Q: What does r²SCAN+rVV10 give for CoV₃O₆ in R3, no. 146?
A: The ρ is 5.26 g/cc, the cohesive energy is 6.11 eV/atom and the electronic density of states at the Fermi level N(EF) is 0.391 per eV per atom.